formula; symmetry; theory; remark; alloy formation enthalpy from the Pm parent compounds PdNi3Si4 and PdIr3Si4 [meV/atom]
Pd2Ni3Ir3Si8; Cm; PBE; doubtful: it includes the strain energy of another functional's geometry; -8.867